bare Rh(111), surface Rh atom (bonded to 9 Rh, and to N of the adsorbate; 0.1 Å above the adsorbate-free surface's top heavy atom) beside intact adsorbed NH3, coverage 1.01 per nm² by r2SCAN ΔSCF on r2SCAN+rVV10 geometries => Rh 3d5/2 binding energy (referenced to the Fermi level, calibrated to one measured line) 307.18 eV, ΔEB(Rh 3d5/2) relative to the substrate line -0.04 eV, initial-state Rh 3d5/2 chemical shift referenced to the substrate signal -0.20 eV, final-state (screening) contribution to the Rh 3d5/2 binding energy shift from the substrate line 0.16 eV